Compound	Symmetry	Case	Functional	Remark	Surface energy [J/m²]
Cs2PdH2	Pnnm	(001)-oriented surface, film 16.3 angstroms in thickness	DFT (PBEsol)	-	0.19
NiAs-type BaO	P63/mmc	(10-10)-oriented surface, film 6.5 angstroms in thickness	r2SCAN meta-GGA	-	0.64
CaRh2GaSi	I4mm	(100)-oriented surface, film 8.2 angstroms in thickness	r2SCAN meta-GGA	-	1.70
MnNi3	I4/mmm	(100) surface, 8.8 Å film	PET-OMat-S (machine-learned potential)	-	2.34
TiW3	Immm	(010) surface, 6.6 Å film	SevenNet-0 (machine-learned potential)	-	3.47
Co2Pt2Cu	Imm2	(110) surface, 6.4 Å film	r2SCAN meta-GGA	-	1.66
SrPt2In3	Cmcm	(110)-oriented surface, film 20.2 angstroms in thickness	PET-MAD-S 1.6 (machine-learned potential)	-	0.89
Ca2MgCu4	I4/mcm	(101)-oriented surface, film 9.0 angstroms in thickness	DFT (PBEsol)	-	0.96
PtNiCu6	C2/m	(010)-oriented surface, film 9.1 angstroms in thickness	MACE-MPA-0 (machine-learned potential)	-	1.54
Ti2Nb	I4/mmm	(001)-oriented surface, film 13.1 angstroms in thickness	HSE06 hybrid DFT	doubtful: it includes the strain energy of another functional's geometry	1.69
LiBaGaP2	C2/m	(100) surface, 5.4 Å film	PET-OMAD-S+D3(BJ) (machine-learned potential)	-	1.17
Ba3In2O4S2	I4/mmm	(101)-oriented surface, film 12.7 angstroms in thickness	r2SCAN meta-GGA	-	0.78